Calculated properties

| crystal | space group | case | experiment | method | remark | result |
|---|---|---|---|---|---|---|
| antiperovskite AuORb3 | - | neutral interstitial H (H_i), calculated in a cell of 40 atoms | - | DFT-HSE06 | - | calculated largest eigenvalue gap in the neighborhood of the Fermi level 0.424 eV; max. atomic spin moment ms 0.087 μB |
| AlGa3P4 | P-1, no. 2 | - | - | B3PW91 | - | calculated largest eigenvalue gap in the neighborhood of the Fermi level 1.771 eV; calculated electronic gap between occupied and empty levels 1.771 eV |
| AlNaSe2 | C2/c, no. 15 | - | - | DFT-HSE06 | - | calculated largest eigenvalue gap in the neighborhood of the Fermi level 3.613 eV; calculated electronic gap between occupied and empty levels 3.613 eV |
| AsGa6P4Sb | C222, no. 21 | neutral As-on-P antisite (AsP) (site 2 of 2), calculated in a cell of 48 atoms | - | M06-SX | - | calculated largest eigenvalue gap in the neighborhood of the Fermi level 1.669 eV; calculated electronic gap between occupied and empty levels 1.669 eV |
| Pb5CdSe3Te3 | P1 | neutral Cd-on-Te antisite (next to 6 Pb), 24-atom cell | - | TASK | - | calculated largest eigenvalue gap in the neighborhood of the Fermi level 0.875 eV; calculated electronic gap between occupied and empty levels 0.000 eV |
| CrRbSe2 | P-3m1, no. 164 | Se-site I (ISe), on 1 of 18 sublattice sites | - | DFT-r2SCAN | - | calculated largest eigenvalue gap in the neighborhood of the Fermi level 0.916 eV; calculated electronic gap between occupied and empty levels 0.102 eV |
| Br4Cl2PdRb2 | I4/mmm, no. 139 | - | - | ωB97X | - | calculated largest eigenvalue gap in the neighborhood of the Fermi level 5.973 eV; calculated electronic gap between occupied and empty levels 5.973 eV |
| CaIrO3-type MgO3Si | - | Mg-site Cr (CrMg), on 1 of 12 sublattice sites | undoped MgO3Si (enstatite, Pbca): band gap 8.8 eV (300 K, normal-incidence specular reflectance) | DFT-PBEsol | doubtful | calculated largest eigenvalue gap in the neighborhood of the Fermi level 1.779 eV |
| K2Pb2AsSb | P3m1 | Ge substituting for Sb, 1 in 4 | - | optB88-vdW | - | calculated largest eigenvalue gap in the neighborhood of the Fermi level 0.393 eV; calculated electronic gap between occupied and empty levels 0.000 eV |
| Ga5N2P2As | Imm2 | C substituting for N (site 2 of 2), 1 in 10 | - | DFT-PBEsol | - | calculated largest eigenvalue gap in the neighborhood of the Fermi level 0.378 eV; calculated electronic gap between occupied and empty levels 0.000 eV |
| Ge12SiSn3 | P3m1, no. 156 | - | - | LC-ωPBE | doubtful | calculated largest eigenvalue gap in the neighborhood of the Fermi level 4.084 eV; calculated electronic gap between occupied and empty levels 4.084 eV |
| MgPb6S7 | P-1, no. 2 | S-site P (PS) (site 4 of 4), on 1 of 14 sublattice sites | - | r²SCAN+rVV10+SOC | - | calculated largest eigenvalue gap in the neighborhood of the Fermi level 0.372 eV; calculated electronic gap between occupied and empty levels 0.000 eV |
| GdS2Tl | R-3m, no. 166 | neutral vacancy on the S sublattice (VS), calculated in a cell of 28 atoms | - | DFT-PBEsol | - | calculated largest eigenvalue gap in the neighborhood of the Fermi level 0.660 eV; calculated electronic gap between occupied and empty levels 0.045 eV |
| Bi2Sb4Se3Te6 | P3m1, no. 156 | - | - | r²SCAN+rVV10 | - | calculated largest eigenvalue gap in the neighborhood of the Fermi level 0.253 eV; calculated electronic gap between occupied and empty levels 0.253 eV |
| CsLi2Sb | Pmmn, no. 59 | neutral vacancy on the Li sublattice (VLi), calculated in a cell of 32 atoms | - | AM05 | - | calculated largest eigenvalue gap in the neighborhood of the Fermi level 0.866 eV; calculated electronic gap between occupied and empty levels 0.000 eV |
| LaSbO4 | C2/c | - | - | DD-PBE0 | - | calculated largest eigenvalue gap in the neighborhood of the Fermi level 4.875 eV; calculated electronic gap between occupied and empty levels 4.875 eV |